r²SCAN gives In5GaAl2O12 (space group P1, No. 1) ((100) biaxial strain, ε = +2%) an out-of-plane strain normal to (100) of -1.935 %.
HSE predicts that CaFeOS (space group P21, No. 4) ((100) biaxial strain, ε = +2.4%) (remark: doubtful: a label or description may not fit the structure that was computed) has an out-of-plane strain normal to (100) of -1.613 %.
r²SCAN gives CsH2N (space group Cm, No. 8) ((100) biaxial strain, ε = +1%) an out-of-plane strain normal to (100) of -0.968 %.
r²SCAN+rVV10 gives WOF3 (space group Cmcm, No. 63) ((100) biaxial strain, ε = +0.8%) an out-of-plane strain normal to (100) of -0.247 %.
GGA-PBEsol predicts that Ta9Sn2Pb (space group C2/m, No. 12) ((100) biaxial strain, ε = -3.6%) (remark: doubtful: the result may have an error that comes from the set-up or the analysis) has an out-of-plane strain normal to (100) of 7.359 %.
r²SCAN gives MgSe (space group P42/mnm, No. 136) ((100) biaxial strain, ε = +0.8%) (remark: doubtful: two programs disagree under PBEsol) an out-of-plane strain normal to (100) of -1.553 %.